compound  symmetry  case  functional  remark  result
molybdenum dichloride dioxide  -  O-site N (site 2 of 2) in a sheet, 25% N doping  HLE16  doubtful  cell spin magnetic moment 1 μB; largest single-site spin moment (m$_{max}$) 0.862 μB
hexagonal LaCo  P6$_{3}$/mmc, No. 194  Co-site Ir, site fraction 1/16  HISS  doubtful  cell spin magnetic moment 7.777 μB
Cd8SeTe7  R3m  Cl substituting for Te (site 5 of 7), 14.3% Cl  r²SCAN+D4  doubtful  cell spin magnetic moment 0.111 μB; largest single-site spin moment (m$_{max}$) 0.035 μB
triclinic InGaAlP$_{3}$  P1, No. 1  neutral native P interstitial, 24-atom supercell  HSE12s  doubtful  cell spin magnetic moment 0.500 μB; largest single-site spin moment (m$_{max}$) 0.104 μB
KLaO2  P63/mmc  neutral K vacancy, 32-atom cell  r²SCAN+D4  -  cell spin magnetic moment 1 μB; largest single-site spin moment (m$_{max}$) 0.084 μB
α-magnesium nitride  -  Mg-site Fe, site fraction 1/24  MS-PBEl  -  cell spin magnetic moment 4 μB; largest single-site spin moment (m$_{max}$) 3.316 μB
chalcopyrite copper aluminum diselenide  -  Al-site Ni, site fraction 1/10  SOGGA  doubtful: the moment doesn't fit the electron count, so bands are partly filled on this k-mesh  cell spin magnetic moment 2.221 μB; largest single-site spin moment (m$_{max}$) 0.977 μB
KCr5S8  C2/m  neutral K interstitial, 28-atom cell  r²SCAN+rVV10  not the ground state  cell spin magnetic moment 31 μB; largest single-site spin moment (m$_{max}$) 2.992 μB
triclinic Rb$_{2}$ZnP$_{2}$Se$_{6}$  P-1, No. 2  Se-site Cl (site 5 of 6), site fraction 1/24  r2SCAN meta-GGA  doubtful: it relaxed to a cell whose proportions differ from the given one's by over 8%  cell spin magnetic moment 1 μB; largest single-site spin moment (m$_{max}$) 0.243 μB
chalcopyrite CuBSe$_{2}$  -  Cu-site Al, site fraction 1/10  optB86b-vdW  doubtful: the moment doesn't fit the electron count, so bands are partly filled on this k-mesh  cell spin magnetic moment 0.784 μB; largest single-site spin moment (m$_{max}$) 0.083 μB
orthorhombic YAlGeO$_{5}$  Pbam, No. 55  Al-site Zn, site fraction 1/4  r²SCAN+D3(BJ)  -  cell spin magnetic moment 1 μB; largest single-site spin moment (m$_{max}$) 0.302 μB
trigonal Cs$_{2}$NaVI$_{6}$  P-3m1, No. 164  neutral interstitial Ar, 30-atom supercell  HISS  -  cell spin magnetic moment 6 μB; largest single-site spin moment (m$_{max}$) 2.069 μB
tetragonal MnZn$_{3}$Te$_{4}$  P-42m, No. 111  Te-site Bi, site fraction 1/16  r2SCAN meta-GGA  -  cell spin magnetic moment 0.998 μB; largest single-site spin moment (m$_{max}$) 4.300 μB
orthorhombic P$_{4}$N$_{6}$O  Pnnm, No. 58  N-site Se (3-fold site), site fraction 1/24  mTASK  -  cell spin magnetic moment 0.996 μB; largest single-site spin moment (m$_{max}$) 0.195 μB
tetragonal Cs$_{2}$CuAuCl$_{6}$  I4/mmm, No. 139  Cl-site O (next to 1 Au), site fraction 1/18  r2SCAN meta-GGA  -  cell spin magnetic moment 1 μB; largest single-site spin moment (m$_{max}$) 0.514 μB
monoclinic ordered GaTe$_{0.25}$Se$_{0.75}$  P2$_{1}$/m, No. 11  neutral Se antisite on the Ga site (site 1 of 4), 32-atom supercell  rVV10  -  cell spin magnetic moment 0.994 μB; largest single-site spin moment (m$_{max}$) 0.327 μB